r2SCAN-D4//ωB97X-D3(BJ) predicts that the gas-phase ligand exchange WHF5 + BH3 → WH2F4 + BH2F (remark: not checked against measurements) has an enthalpy of reaction at 298 K of -46.2 kJ/mol.

GGA-PBEsol gives the band of the bend of OH bonded to In and Zr (the highest in wavenumber of 3 such; one mode per cell) at the reacting site after the step O-ZrCl3* + H2O → O-ZrCl2(OH)* + HCl (earlier: ZrCl4 binds at O-H and loses Cl as HCl) on amorphous InGaZnO4 with 6.9 OH per nm² (1.2 nm² cell) (remark: not checked against measurements; one small patch, and a learned potential made the glass; other bonds also changed, which the equation doesn't show; the product may have lower forms; rough, from few k-points) an infrared band strength per cell, summed over the two in-plane axes of 71 km/mol.

HSE06 gives a regular O atom (as a self-trapping site) near the interface of amorphous Al2O3 on amorphous InGa3Zn2O8 (1.9 Å into the amorphous Al2O3 from interface 2, at a site bonded to 2 Al) (remark: one site in one model; the glass itself may hold the carrier; this method missed its lab check; includes rebonding) a configuration coordinate displacement ΔQ for the +2/+1 transition of 4.7 amu^½ Å.

r²SCAN predicts that the V_Zn–Cl_Se pair in cubic zinc selenide (charge -1, atom: Se with 3 Zn at 2.38 to 2.40 Å, 2.3 Å from the defect) has a QTAIM atomic charge of Se in the ground state of -0.74 e and a Δq_Bader(Se) relative to the pristine bulk of 0.06 e.

r2SCAN+rVV10 gives a Si atom (bonded to 2 C and 2 Cl) of intact adsorbed SiMe2Cl2 on Ir(111)-(2×2) with 0.25 ML of O in fcc sites (coverage 0.98 per nm²) (remark: at best metastable, as a reacted form is lower) a length of the Si–C bond of 1.84 Å, a smallest bonded Si–Cl distance of 2.06 Å, a longest Si-Cl bond distance of 2.14 Å and a vertical offset Δz from the highest non-H atom of the pre-adsorption surface of 2.8 Å.

r2SCAN+rVV10 predicts that a short-circuited TiN(111)/Al0.67Sc0.33N(0001)/TiN(111) capacitor with a wurtzite film and Ti-terminated electrodes (8 cation planes thick, ordered alloy with zigzag chains of the rarer cation, rock-salt TiN strained to fit the film, single domain, with 1/3 O added for each outermost cation at its top interface, polarized toward the top interface, planes counted from the interface that the polarization points away from) (remark: not checked against measurements; the electrode is strained by up to 5.6%) has a DOS at the Fermi level in cation layer 7 of 0.0059 per eV per cation and a DOS at the Fermi level in cation layer 8 of 0.064 per eV per cation.

r²SCAN predicts that the recoil ejection of O from the surface of a-HfO2 with F (reconstructed) (kick along the outward normal to the O atom, which has 2 O-Hf bonds to the surface and lies 2.49 Å below the highest atom, 1.19 nm² cell at 0 K) (remark: a learned potential made the glass) has a mean length of its O-Hf bonds to the surface before the kick of 1.94 Å, a Bader effective charge of the struck oxygen atom before momentum transfer of -1.23 e and an average QTAIM charge of the Hf atoms directly bonded to it before the impulse of 2.65 e.

PBEsol ΔSCF on r2SCAN+rVV10 geometries predicts that a surface Ge atom (bonded to 3 Ge, and to N of the adsorbate; 0.6 Å below the adsorbate-free surface's top heavy atom; one of 2 alike) beside intact adsorbed HfCp(NMe2)3 on bare Ge(100), with buckled dimers (p(2×2)) (coverage 0.78 per nm²) (remark: its lab check passed, but had no case like this; partly dissociated, with a bond stretched by over 18%; a 3p hole stands in for the 3d one) has an E_B(Ge 3d5/2) (adsorbate-free surface E_vac = 0, calibrated to one experimental line) of 34.06 eV and a binding energy offset of the germanium 3d5/2 photoemission peak from the substrate's own peak of 0.23 eV.

ωB97M-V/SMD//B3LYP-D4 gives the aqueous cleavage of the Ge-O bond of Ge(GeH3)3-OH (a cluster model of germanium) by HF2⁻ (3 further explicit waters, etchant at 1 mol/L, associative path) (remark: this method missed its lab check; no saddle was found, so a constrained structure stands in for it) an electronic energy of TS1 (Ge–F bond formation) relative to the isolated reactants of -21.0 kJ/mol and a TS3 electronic energy (Ge-O bond breaks, vs. free reactants) of -42.7 kJ/mol.

GGA-PBEsol predicts that a Rh_Ti center in hcp titanium (remark: this method missed its lab check) has a minimum principal component of the elastic dipole tensor (positive = expansive) of -4.8 eV, a middle principal value of the elastic dipole tensor P_ij (positive = expands the crystal) of -3.6 eV and an elastic dipole tensor, max. principal value (> 0 for expansion) of -3.6 eV.

PBE0-D3(BJ)/SMD//B3LYP-D4 predicts that the wet-etch scission of the Si-Si bond of the Si-rich SiN_x model cluster SiH2(NH2)-SiH3 by HF2⁻ (3 further explicit waters, etchant at 1 mol/L, associative path) (remark: this method missed its lab check) has a Gibbs free energy of association of the separated reactants into the reactant complex at 25 °C of 29.6 kJ/mol, a relative Gibbs energy of TS1 (Si-F formation, 25 °C, separated reactants taken as zero) of 44.7 kJ/mol, a ΔG for forming the first intermediate, an adduct, from the separate reactants at 25 °C of -14.1 kJ/mol, a relative free energy of TS2 at 25 °C (Si-F bond formation, separated reactants taken as zero) of 17.5 kJ/mol, a ΔG(separated reactants → adduct Int2) at 25 °C of -6.3 kJ/mol and a ΔG of the third saddle point relative to separated reactants, breaking of the Si-Si bond, 25 °C of 21.4 kJ/mol.

r2SCAN+rVV10//rev-vdW-DF2 gives the reaction Cu(hfac)2* + H* → Cu(hfac)* + Hhfac* on Cu(111) (Hhfac: hexafluoroacetylacetone (enol), hfac: hexafluoroacetylacetonate) (remark: the same calculation in rev-vdW-DF2 missed its lab check; a lower path, on which other bonds change too, may exist; a lower minimum lies just before the saddle; only an estimate, as no saddle converged) an E_TS − E_IS, with the reactants adsorbed separately as the initial state of 1.09 eV.

rev-vdW-DF2//r2SCAN+rVV10 predicts that the reaction Cu* + Cl* + H2(g) → CuH* + HCl(g) at a top Cu atom (originally bonded to 3 Cl) on CuCl(110) slab (1.60 nm² cell) (remark: not checked against measurements; the whole slab distorted, so it may not be the real surface) has a reaction energy of ligand uptake of 0.44 eV.

RPBE//r2SCAN+rVV10 predicts that the reaction Al(dmae)2* + F* → Al vacancy + AlF(dmae)2(g) (dmae = 2-dimethylaminoethoxide) at a top Al atom (originally bonded to 5 F) on 5-coordinate surface site on α-AlF3(01-12) (1.92 nm² cell) (remark: not checked against measurements; a state may be metastable) has an E_des of the etch product of 1.37 eV.

r2SCAN molecular dynamics predicts that one impact of a neutral 25 eV Ar atom on Si(111), with one H on each top Si atom, after 5.2 exchanges per nm² of H for Cl (incident along the normal, on a line that passes 1.16 Å from Cl 2.0 Å above the top and 1.16 Å from Si 0.1 Å below the top, slab at 0 K) (remark: not checked against measurements; one trajectory, not a mean) has a number of the slab's original bonds that stay broken between surviving atoms after relaxing of 0.00.

RPBE at r2SCAN's lattice predicts that a N_O center in hexagonal lanthanum oxide (charge +4, at a 4-fold site of O, C1 but nearly Cs symmetry, local vibrational mode: the highest of 3) (remark: its lab check passed, but had no case like this) has an ω_harm of 1037 1/cm.